Computed values

compound  symmetry  functional  remark  net magnetic moment [μB per atom]
Ga3O4  R-3m, rhombohedral  r²SCAN  -  0.0
NiPd6Hg5  P4/nmm, tetragonal  r²SCAN  the magnetic order is undecided  0.1
Cu3Fe3Se8  R-3m, rhombohedral  r²SCAN  the magnetic order is undecided  0.2
Zn3In2N4  P63/mmc, hexagonal  r²SCAN  -  0.0
YHf3N5  C2/m, monoclinic  r²SCAN  -  0.0
K3BaNb4O12  Im-3m, cubic  r²SCAN  -  0.0
GaHfF7  P21, monoclinic  r2SCAN+rVV10  -  0.0
MoOs8Ir  Amm2, orthorhombic  r²SCAN  -  0.0
CrSn3P4  P-3, trigonal  r2SCAN+rVV10  the magnetic order is undecided  0.4
NiGe2O5  P63/mmc, hexagonal  r2SCAN+U  the magnetic order is undecided  0.2
Cr3Co7Ga6  R-3m, rhombohedral  r²SCAN  -  0.3
ZnMn4O5  I-4, tetragonal  r2SCAN+U  -  0.0